Simulation summary

According to r2SCAN shifted to the HSE06 gap with spin–orbit coupling, Sr2PbS3 (Immm) has a refractive index at long wavelengths of 2.56, an electronic permittivity of 6.55, a refractive index at 589 nm of 2.97, a birefringence at long wavelengths of 0.288, a birefringence at 589 nm of 0.850 and an onset of direct absorption at 1 per μm of 2.33 eV.